DFT results

Task: estimate the GGA-PBEsol result for LuInSc2Tl4Se8 (C2/m).
Answer: LuScTl2Se4–InScTl2Se4 mixing energy (P2/m endmembers as reference) 6.515 meV atom⁻¹